Simulation summary

Y2TeO6 [P21/c] by HSE06 -> calculated lowest direct bandgap 5.46 eV, calculated E_g (with SOC) 5.47 eV, calculated smallest same-k valence-to-conduction gap with SOC 5.47 eV
tetragonal Sm4Si2O7Se3 [I41/amd, #141] by r2SCAN shifted to the HSE06 gap -> long-wavelength limit of the optical refractive index n_∞ 2.28, ε_inf 5.18, real refractive index (589 nm) 2.38, long-wavelength birefringence 0.009, double refraction for 589 nm light 0.007, Abbe number (ν_d) 16
monoclinic BaAl2GeO6 [C2/c, #15] by r2SCAN -> C11 31.1 GPa, C12 38.9 GPa, C13 48.8 GPa, C22 125 GPa, C23 62.3 GPa, C33 227 GPa
Y2Fe2Ir3B4 [Fmmm], 193Ir Mössbauer spectrum by r2SCAN -> ⟨δ⟩ relative to Ir metal 1.06 mm/s